Th2(CN2)N2(10-11) surface (No. 164) | RPBE | DFT-RPBE NH3 adsorption energy: -0.45 eV
CaTaN2 (R-3m), (10-14) surface | RPBE | DFT-RPBE NH3 adsorption energy: -0.41 eV
intermetallic W2CoGa(001) surface (No. 129), slab: large | RPBE | DFT-RPBE NH3 adsorption energy: -0.51 eV
chalcopyrite copper indium disulfide(110) surface (No. 122) | RPBE | DFT-RPBE NH3 adsorption energy: -0.79 eV